Computed values

Pt$_{2}$Ag$_{5}$Au$_{5}$ in No. 47 by r²SCAN → maximum first-shell bond length around gold 2.928 Å
YAuSnS$_{3}$ in No. 63, -0.75% isotropic strain within the (001) plane by r²SCAN → maximum first-shell bond length around gold 2.334 Å, ε$_{zz}$ (z normal to the (001) plane) 0.292 %
AgAuS$_{2}$ in No. 12, +1.5% isotropic strain within the (010) plane by r²SCAN+D3(BJ) → maximum first-shell bond length around gold 2.372 Å, ε$_{zz}$ (z normal to the (010) plane) -0.694 %
SnAu$_{2}$H$_{8}$ in No. 2 by r²SCAN+D3(BJ) → maximum first-shell bond length around gold 2.009 Å
La$_{2}$Pd$_{2}$Au$_{3}$ in No. 12, +0.75% isotropic strain within the (010) plane by r²SCAN → maximum first-shell bond length around gold 3.301 Å, ε$_{zz}$ (z normal to the (010) plane) -0.963 %
Nb$_{4}$Au in No. 69, uniaxial strain ε = +1.2% along [001] by r²SCAN → maximum first-shell bond length around gold 3.418 Å, avg. transverse strain ε$_{T}$ -0.442 %
PtAuO$_{2}$ in No. 10, uniaxial strain ε = -2% along [001] by r²SCAN → maximum first-shell bond length around gold 3.344 Å, avg. transverse strain ε$_{T}$ 1.020 %
Ir$_{5}$Au in No. 65 by r²SCAN → maximum first-shell bond length around gold 2.822 Å